Q: What does TASK give for near-interface C_O plus H in an a-HfO2/a-InGa3Zn2O8 stack (1.9 Å into the amorphous InGa3Zn2O8 from interface 1) (remark: one site in one model; one charge is only metastable; the glass itself may hold the carrier; the passivant doesn't stay bonded at the defect; includes a wider rearrangement of the stack; a lower state of another sort isn't counted; its depth differs with its charge; the same calculation in HSE06 missed its lab check)?
A: The +3/+2 trap level above the valence band edge of amorphous InGa3Zn2O8 is 3.30 eV.